DFT results

| crystal | space group | theory | volume [Å³/atom] |
|---|---|---|---|
| KBaAs | No. 194 | r2SCAN+rVV10 | 32.8 |
| ZrSiBr | No. 129 | optB86b-vdW | 20.8 |